Ga₅InP₆ (space group #8) / r2SCAN (remark: doubtful) / mean electron effective mass: 0.16 electron masses
Ge₄SSeTe₂ (space group #6), +3.38% shear strain between [100] and [010] / rev-vdW-DF2 (remark: doubtful: the gap is so narrow that the bands may be inverted) / mean electron effective mass: 0.33 electron masses
TiHfS₄ (space group #11) / r2SCAN (remark: doubtful) / mean electron effective mass: 0.51 electron masses
GeSi₆C₇ (space group #160), +0.5% uniaxial strain along [11-20] / PBE (remark: doubtful) / mean electron effective mass: 0.42 electron masses
LiLaHfTiO6 (space group F-43m), at 5 GPa / PBEsol / mean electron effective mass: 0.58 electron masses
defect chalcopyrite Al₂ZnSe₄, -3% uniaxial strain along [001], other dimensions held / r2SCAN / mean electron effective mass: 0.27 electron masses
CsRbSn2Br6 (space group P4/mmm) / PBE / mean electron effective mass: 0.14 electron masses
SnSiO₄ (space group #7) / r2SCAN / mean electron effective mass: 0.57 electron masses
PbZrSr₂O₆ (space group #12), on the lattice of Sr2ZrSnO6 / PBE / mean electron effective mass: 0.39 electron masses
SnZn₂GeO₆ (space group #146) / LDA / mean electron effective mass: 0.20 electron masses
2H-GaCuO₂, +3% biaxial strain in the (0001) plane, other dimensions held / PBEsol / mean electron effective mass: 0.43 electron masses
B₂O₃ (space group #167) / r2SCAN+rVV10 / mean electron effective mass: 0.68 electron masses
Ge₃SiO₈ (space group #10), +2.4% biaxial strain in the (010) plane / PBE+D3(BJ) / mean electron effective mass: 0.28 electron masses
KSrCO3F (space group P-6m2), +1.5% uniaxial strain along [0001], other dimensions held / r2SCAN / mean electron effective mass: 0.61 electron masses
AlLiO₂ (space group #166) / PBEsol+U+D3 / mean electron effective mass: 0.47 electron masses
TiMg₂SiO₆ (space group #146) / mBJ (remark: doubtful) / mean electron effective mass: 3.66 electron masses
cubic PbZrO3 (space group Pm-3m) / PBEsol / mean electron effective mass: 0.26 electron masses
AlBN2 (space group Pmc21), +1% uniaxial strain along [100] / LDA / mean electron effective mass: 0.67 electron masses
In₂SeS (space group #2) / PBE+D3 / mean electron effective mass: 0.25 electron masses
InAlSb2 (space group P3m1) / LDA / mean electron effective mass: 0.06 electron masses
GeSi₂N₄ (space group #160), +1.2% uniaxial strain along [1-100] / GFN1-xTB (tight binding) / mean electron effective mass: 0.52 electron masses
Zn5STe4 (space group R3m) / PBE / mean electron effective mass: 0.10 electron masses
LiNa₅F₆ (space group #164) / PBEsol / mean electron effective mass: 0.61 electron masses
Ge4SSe2Te (space group Pm) / PBE (remark: doubtful) / mean electron effective mass: 0.23 electron masses
olivine-type CdLiPO₄, -0.75% uniaxial strain along [100] / PBEsol / mean electron effective mass: 0.44 electron masses
PbSe, atomically thin sheet, +0.5% uniaxial strain in its plane, at right angles to a shortest lattice vector / PBEsol / mean electron effective mass: 0.12 electron masses
ZnBeSeTe (space group #156), -1.5% biaxial strain in the (0001) plane / RPBE / mean electron effective mass: 0.20 electron masses
TaScCl₈ (space group #3), +6.75% shear strain between [010] and [100] / GLLB-SC / mean electron effective mass: 3.27 electron masses
MgCd₂S₃ (space group #156) / vdW-DF-cx / mean electron effective mass: 0.17 electron masses
TaScO₄ (space group #115) / PBE / mean electron effective mass: 0.68 electron masses
BAl₅P₆ (space group #8) / PBE / mean electron effective mass: 0.40 electron masses
Sn₂CaSrO₆ (space group #123) / LDA / mean electron effective mass: 0.16 electron masses